First-principles data

Task: estimate the revPBE result for the (110) surface of TaIrSi2 in Pmn21, No. 31 (slab thickness = 10.0 Å).
Answer: work function Φ 4.54 eV

Task: estimate the optB88-vdW result for a neutral missing tungsten atom (next to 6 Se) in WMoS2Se2 in P3m1, No. 156 (36-atom cell, chemical potentials of the pure elements) (remark: doubtful: it includes the strain energy of another functional's geometry).
Answer: E_f 4.36 eV